{"formula": "Ac2SeSBr2", "sg": "P-4m2", "xc": "PET-OMat-S (machine-learned potential)", "AcSBr–AcSeBr mixing energy (P4/nmm endmembers as reference) [meV atom⁻¹]": 11.50}